Y2PtAg (space group P4/mmm) / GGA-PBEsol / Fermi velocity averaged over the Fermi surface: 5.771 10⁵ m/s / Hill-averaged shear modulus G_H: 31.30 GPa / aggregate Young's modulus Y (VRH): 84.56 GPa / elastic stiffness c11: 131.8 GPa / elastic stiffness c12: 80.38 GPa / elastic stiffness c13: 77.39 GPa
Ag₂Sn (space group I4/mmm, tetragonal) / LDA (remark: doubtful) / Fermi velocity averaged over the Fermi surface: 9.656 10⁵ m/s
SmTl (space group Pm3̄m, cubic) / r²SCAN / Fermi velocity averaged over the Fermi surface: 1.025 10⁵ m/s / highest spin magnetic moment among all atomic sites: 5.426 μ_B
Ca2PtAu (space group P4/mmm) / GGA-PBEsol / Fermi velocity averaged over the Fermi surface: 6.781 10⁵ m/s / Hill-averaged shear modulus G_H: 29.08 GPa / aggregate Young's modulus Y (VRH): 76.13 GPa / elastic stiffness c11: 98.55 GPa / elastic stiffness c12: 52.54 GPa / elastic stiffness c13: 50.86 GPa
LaYNiCu (space group Amm2, orthorhombic) / r2SCAN+rVV10 (remark: doubtful) / Fermi velocity averaged over the Fermi surface: 3.213 10⁵ m/s
L12 Pd₃Ag / r2SCAN+SOC (remark: doubtful) / Fermi velocity averaged over the Fermi surface: 3.056 10⁵ m/s
neptunium (space group P4/nmm, tetragonal) / GGA-PBEsol (remark: doubtful) / Fermi velocity averaged over the Fermi surface: 2.164 10⁵ m/s
ScZrInGa (space group P4mm, tetragonal) / r²SCAN (remark: doubtful) / Fermi velocity averaged over the Fermi surface: 2.704 10⁵ m/s
Rh₃Ni (space group Pm3̄m, cubic) / LDA (remark: doubtful) / Fermi velocity averaged over the Fermi surface: 3.032 10⁵ m/s
ordered Mg₀.₅Zn₀.₅Sc (space group P4/mmm, tetragonal) / OFR2 (remark: doubtful) / Fermi velocity averaged over the Fermi surface: 2.180 10⁵ m/s
BaSrPt (space group P3m1, trigonal) / GGA-PBEsol (remark: doubtful) / Fermi velocity averaged over the Fermi surface: 3.738 10⁵ m/s
CoAgAl₂ (space group P3̄m1, trigonal) / GGA-PBEsol (remark: doubtful) / Fermi velocity averaged over the Fermi surface: 4.409 10⁵ m/s
L12 Pd₃Cu / HISS (remark: doubtful) / Fermi velocity averaged over the Fermi surface: 5.090 10⁵ m/s
HgBi₂ (space group P3̄m1, trigonal) / OFR2 (remark: doubtful) / Fermi velocity averaged over the Fermi surface: 6.466 10⁵ m/s
Hf2MnRh (space group P4/mmm) / r²SCAN (remark: doubtful) / Fermi velocity averaged over the Fermi surface: 3.158 10⁵ m/s
V₂WRh (space group P4/mmm, tetragonal) / rVV10 (remark: doubtful) / Fermi velocity averaged over the Fermi surface: 2.522 10⁵ m/s